DFT results

Calculations on Fr2NaTlCl6 (space group Fm-3m) with r2SCAN+rVV10 yield a mean atomic volume of 30.1 Å^3/atom.

Calculations on Sr3Mg2Au4Ga2 (space group P-3m1, no. 164) with r2SCAN yield a mean atomic volume of 25.6 Å^3/atom.

With r2SCAN, we obtain for Fr2KAmF6 (space group Fm-3m) a mean atomic volume of 22.7 Å^3/atom.

Calculations on Ti6RhIr (space group Cmmm) with r2SCAN yield a mean atomic volume of 15.7 Å^3/atom.

With r2SCAN, we obtain for HfMoAg (space group P4/nmm) a mean atomic volume of 17.8 Å^3/atom.

With r2SCAN, we obtain for Y6IrZn5 (space group Cmmm) a mean atomic volume of 22.0 Å^3/atom.

With r2SCAN, we obtain for Y2Zn2Sn (space group P4/mbm) a mean atomic volume of 22.5 Å^3/atom.

With r2SCAN, we obtain for Y3Ga2 (space group P4/mbm, no. 127) a mean atomic volume of 25.4 Å^3/atom.

With r2SCAN, we obtain for MgPtIn4 (space group Cmcm, no. 63) a mean atomic volume of 22.7 Å^3/atom.

Calculations on BaMgInGa2 (space group I-4m2) with r2SCAN yield a mean atomic volume of 25.4 Å^3/atom.

Calculations on BaRhS2 (space group Cmcm, no. 63) with r2SCAN+rVV10 yield a mean atomic volume of 24.4 Å^3/atom.

Calculations on YSnSi (space group Cmcm, no. 63) with r2SCAN yield a mean atomic volume of 23.3 Å^3/atom.

With r2SCAN+rVV10, we obtain for RbGa3Cl8 (space group C2/m) a mean atomic volume of 29.8 Å^3/atom.

With r2SCAN, we obtain for Li3CmSe3 (space group R-3, no. 148) a mean atomic volume of 22.9 Å^3/atom.

With r2SCAN+U+rVV10, we obtain for AgFeBrCl3 (space group P1) a mean atomic volume of 27.5 Å^3/atom.

With r2SCAN, we obtain for Nb3Be3Ga2 (space group Cmcm, no. 63) a mean atomic volume of 13.4 Å^3/atom.